Computed values

Formula, Space group, Case, Theory, Remark, Result
fluorite-type thorium dioxide, -, oxygen Frenkel pair, HSE06 hybrid DFT, not checked against measurements, unbound formation energy (fully charged constituents) 4.96 eV
SmNa3Br6, "R-3, #148", Zr incorporated on the Sm sublattice, r2SCAN+rVV10 with HSE06 band edges, 4f levels left out, trap level Et − Ev (0/1+) 3.31 eV; trap depth Ec − Et (0/1+) 2.28 eV; trap level Et − Ev (1-/0) 4.77 eV; trap depth Ec − Et (1-/0) 0.82 eV